V2Al3 in C2/m, +2% strain along [001], no Poisson relaxation
functional: revTPSS
DOS near EF (about ±0.2 eV): 0.395 states/eV per atom

In4AlAs5 in R3m
functional: MACE-MPA-0 (machine-learned potential)
G_VRH: 22.02 GPa
E_VRH: 58.23 GPa
elastic stiffness c11: 91.14 GPa
elastic stiffness c12: 39.64 GPa
elastic stiffness c13: 32.81 GPa
elastic stiffness c33: 99.52 GPa

SrMg4S3O2 in Cm
functional: DFT (r2SCAN)
mass density: 3.184 g/cm^3
mean nearest-neighbour distance: 2.272 Å
lattice parameter along the a axis: 12.18 Å
length of lattice vector b: 3.490 Å
cell length c: 8.575 Å
interaxial angle β in the conventional cell: 116.5 °

Al4P3Sb in Amm2, uniaxial strain ∥ [100]: +2%
functional: B1WC
computed Eg: 1.34 eV

Rb2AuF in R-3m
functional: DFT-PBEsol
average volume per atom: 29.4 A^3/atom

MgIn2SnO6 in R3
functional: DFT (r2SCAN)
static dielectric constant κ: 11.2

AlB2-type ScB2
functional: PET-OMAD-S (machine-learned potential)
elastic stiffness c44: 169.7 GPa
VRH Poisson's ratio: 0.120
polycrystalline longitudinal elastic wave velocity vl: 10.58 km/s
isotropic aggregate VS: 6.950 km/s
elastic-constant Debye temperature TD: 1058 K
experimental value: Debye temperature = 1020 K (AlB2 type)

V4Mo3W in Fmmm
functional: DFT-PBEsol
compression modulus: 245 GPa